crystal & symmetry & case & method & remark & ³¹P principal hyperfine coupling constant (smallest in magnitude) [MHz] & intermediate-magnitude principal value of the ³¹P hyperfine tensor [MHz] & largest-magnitude eigenvalue of A(³¹P) [MHz] \\
\hline
zincblende indium monophosphide & F-43m, cubic & In-on-P antisite, charge +2, spin 1, about C3v symmetry, nucleus: P with 4 In at 2.54 to 2.55 Å, 8.39 Å from the atom with the most spin, mean of 6 alike & hybrid DFT (HSE06) & the ground state is unsure; the isotropic part lacks core polarization & 6.95 & 7.04 & 14.2 \\
3C-carborundum & - & complex of a missing Si atom and a P dopant on a Si site, 3C polytype, charge -1, spin 1, about Cs symmetry, nucleus: P with 4 C at 1.70 to 1.85 Å, part of the defect, 3.71 Å from the atom with the most spin & hybrid DFT (HSE06) & the isotropic part lacks core polarization & -0.03 & -0.50 & 1.39 \\
zincblende gallium monophosphide & - & complex of a missing Ga atom and a S dopant on a P site, charge 0, spin 1, about C3v symmetry, nucleus: P with 4 Ga at 2.36 to 2.38 Å, 3.93 Å from the atom with the most spin, mean of 6 alike & hybrid DFT (HSE06) & the isotropic part lacks core polarization & 5.97 & 6.30 & 30.3 \\